- a 4-atom Nb cluster on monolayer WS2, lowest form found, unreacted with the surface: rev-vdW-DF2 (remark: the same calculation in r2SCAN+rVV10 missed its lab check; the intact adatom is only metastable) energy released per atom when isolated adatoms aggregate into the cluster (positive if exothermic) 2.27 eV, E_detach (one atom to an isolated adatom) 3.01 eV